When monoclinic LiAlTe2O8 (C2/m) is calculated with r2SCAN meta-GGA (remark: doubtful), the directionally averaged hole effective mass (harmonic mean) is 1.826 mₑ.

When BeO (P42/mnm) is calculated with HSE06 hybrid DFT, the computed energy gap is 9.1 eV. In the lab, BeO (P63mc) shows a band gap of 10.59 eV (ground-state structure, not zinc-blende; at Γ).

We ran GW (G₀W₀@r²SCAN) on tetragonal ZnIn2SiN4 (I-42m) and found that its computed smallest direct gap is 2.283 eV.

When monoclinic PZT 50/50 (Pb2ZrTiO6) (Cm) (ε_biax = -4.5% in the (010) plane, all other strains zero) is calculated with HISS (remark: without LO-TO splitting), the highest phonon wavenumber at q = 0 (without LO–TO splitting) is 880 cm⁻¹.

We ran HSE06 hybrid DFT on tetragonal RuCuAl intermetallic (I4mm) and found that its DOS near EF (about ±0.2 eV) is 0.600 states/eV per atom and its average electron speed at the Fermi level is 4.102 10⁵ m/s.

We ran r2SCAN meta-GGA on rhombohedral Al5N2PAs2 (R3m) and found that its computed energy gap is 0.0 eV.

We ran SevenNet-0 (machine-learned potential) on cubic vanadium phosphide V3P (Pm-3n) and found that its atomic volume is 13 A^3/atom.

When ZrTi2Pt3Si3 (P3m1) (+1% biaxial strain in the (0001) plane) is calculated with DFT (PBEsol) (remark: without LO-TO splitting), the highest phonon wavenumber at q = 0 (without LO–TO splitting) is 333 cm⁻¹.

When SrAgIn2Sn (I4mm) is calculated with SevenNet-0 (machine-learned potential), the formation energy is -0.4 eV per atom.

When hexagonal titanium hafnium boride TiHf2B6 (P6/mmm) is calculated with r2SCAN meta-GGA, the computed energy gap is 0.0 eV.

We ran MS1 on tetragonal barium lanthanum copper oxide BaLaCuO4 (I4mm) and found that its formation energy is -2.3 eV per atom.

When tetragonal MgHgSi2As4 (I-4) is calculated with DFT (PBEsol), the directionally averaged hole effective mass (harmonic mean) is 0.172 mₑ, the Voigt–Reuss–Hill shear modulus is 29.52 GPa, the Hill-averaged Young's modulus is 76.92 GPa, the elastic constant C11 is 96.57 GPa, the elastic constant C12 is 50.69 GPa and the elastic constant C13 is 52.92 GPa.

When monoclinic vanadium tetraphosphide (VP4) (C2/c) is calculated with HSE06 hybrid DFT (remark: without LO-TO splitting), the highest phonon wavenumber at q = 0 (without LO–TO splitting) is 520 cm⁻¹.

When hexagonal silicon monotelluride (SiTe) (P63/mmc) is calculated with DFT-LDA, the atomic volume is 23 A^3/atom.

When orthorhombic ZrNb5 intermetallic (Cmmm) is calculated with r2SCAN meta-GGA (remark: doubtful), the total EPC strength λ is 1.992 and the electronic mean free path ℓ at room temperature is 1.183 nm.

We ran WC on LaCoGa3 (I4mm) (remark: doubtful: it includes the strain energy of another functional's geometry) and found that its formation energy is -0.5 eV per atom.